Calculated properties

HSE06 predicts that LiPrS2 (space group R-3m) has a net spin moment of 0.50 μB per atom.

r²SCAN gives hexagonal gold cobalt sulfide (AuCoS$_2$) (space group P6$_3$/mmc) a conduction-band effective mass of 0.53 m_e.

M06-SX gives CoAl6Ge2 (space group P-6) a mean density of states in a window of roughly ±0.2 eV centred on E$_F$ of 0.184 states/eV per atom.

PBEsol gives hexagonal scandium bromide (space group P6$_3$/m) a volume per atom of 32.7 Å^3/atom.